Computed values

## NiPtAl2 in P4/mmm
RPA@r²SCAN results
formation energy: -0.8 eV per atom

## monoclinic Sr2N2Cl in C2/c, No. 15, -2% biaxial strain parallel to (001)
r2SCAN results
remark: without LO-TO splitting
highest zone-center phonon: 1276 cm⁻¹

## Cu2Sc2SO3 in Cm
GW (G₀W₀@HSE06) results
theoretical smallest direct gap: 3.110 eV

## orthorhombic In4AuSb5 in Imm2, No. 44
r2SCAN results
density: 6.187 g/cm³
mean distance to the nearest neighbour: 2.771 Å
lattice constant a: 4.618 Å
lattice constant b: 23.05 Å
lattice constant c: 6.379 Å
mean distance from the Au site to its 4 nearest neighbours: 2.674 Å

## orthorhombic SrSnO2 in Pmmn, No. 59
HSE06 results
theoretical smallest direct gap: 1.919 eV

## monoclinic La6SbPSe4 in C2/m, No. 12
r²SCAN+D4 results
theoretical band gap: 0.0 eV

## Mg3ZnO in Pm-3m
r²SCAN-L results
density of states within about 0.2 eV of the Fermi level: 0.218 states/eV per atom

## orthorhombic MgYGaO4 in Imma, No. 74
PET-OMAD-S (machine-learned potential) results
volume: 12 Å³ per atom

## hexagonal Hf4SbC2As in P-6m2, No. 187
PBEsol results
elastic constant C33: 291.6 GPa
elastic constant C44: 130.0 GPa
Poisson's ratio (Hill average): 0.280
longitudinal speed of sound in a polycrystal: 4.828 km/s
transverse speed of sound in a polycrystal: 2.669 km/s
elastic Debye temperature: 350.1 K

## MgZn3O4 in Cmmm
PBEsol results
lowest optical phonon at the zone centre (negative if imaginary): 134.0 cm⁻¹
mean lattice thermal conductivity at 300 K: 8.974 W/(m K)
mean lattice thermal conductivity at 300 K with a single isotope of each element: 9.069 W/(m K)

## trigonal ordered ZrS0.5Se1.5 in P-3m1, No. 164
HSE06 results
theoretical band gap: 1.1 eV

## rhombohedral Ca2CdZnSe4 in R3m, No. 160
r2SCAN results
hole mass (harmonic mean over directions): 0.538 m_e